{"compound": "NiCu3", "space_group": "R-3m", "method": "PBEsol", "electronic DOS in a window of about ±0.2 eV centered on the Fermi energy [states/eV per atom]": 0.509, "average v_F [10⁵ m/s]": 5.480}
{"compound": "ZrS2", "system": "atomically thin sheet, +1% in-plane biaxial strain", "method": "PBE", "E_vac − E_CBM [eV]": 5.23}
{"compound": "ordered InSe0.5S0.5", "space_group": "#160", "system": "atomically thin sheet, 1L nanosheet", "method": "LDA", "remark": "doubtful: it includes the strain energy of another functional's geometry", "formation energy [eV/atom]": -0.52}
{"compound": "Y2Mg", "space_group": "#155", "method": "PBEsol", "electronic DOS in a window of about ±0.4 eV centered on the Fermi energy [states/eV per atom]": 1.297}
{"compound": "Sn2Cd2Ni3", "space_group": "#12", "system": "In_Sn, 10% In-doped", "method": "PBE", "lattice parameter a [angstrom]": 12.16, "unit-cell edge length b [angstrom]": 4.245, "lattice parameter c [angstrom]": 5.143, "doped-site bond distance d_avg, averaged over the 5 nearest neighbours [angstrom]": 2.697, "atomic volume change ΔΩ/Ω_0 [%]": -0.027}
{"compound": "R8 Ge", "space_group": "R-3", "system": "Si substituting for Ge (site 1 of 2), 1 in 32", "method": "optB86b-vdW", "remark": "doubtful: it includes the strain energy of another functional's geometry", "substitution energy [eV]": 0.25}
{"compound": "B1 RbF (001)", "system": "11.5-Å-thick slab", "method": "PBE+D3(BJ)", "remark": "doubtful: it includes the strain energy of another functional's geometry", "E_surf [J/m²]": 0.27}
{"compound": "stishovite (SiO2)", "system": "(100) surface plane, 12.6-Å-thick slab", "method": "HSE06@PBE", "E_vac − E_CBM [eV]": 3.29, "experiment": "SiO2 (amorphous): electron affinity 0.9 eV (300 K, approximate)"}
{"compound": "Sn2SiGe3", "space_group": "#8", "method": "PBE", "volume per atom [Å³/atom]": 27.0}
{"compound": "ordered Sn0.5Si2Ge1.5C", "space_group": "#8", "system": "V_C⁰ (next to 2 Si), 30-atom cell, chemical potentials of the pure elements", "method": "PET-MAD-S 1.6 (machine-learned potential)", "E_form [eV]": 0.89}
{"compound": "CuInO2", "space_group": "R3m", "system": "(11-20) surface, 7.0 Å film", "method": "PBEsol", "VBM depth below vacuum [eV]": 4.67}
{"compound": "Co2ZnSn", "space_group": "P4/mmm", "system": "(110) surface, 6.4 Å film", "method": "RPBE", "WF [eV]": 4.43}